{"compound": "zinc blende AlP", "space_group": "F4̄3m, cubic", "measured": "bulk modulus 95 GPa", "method": "DFT (r2SCAN)", "B_0 [GPa]": 91}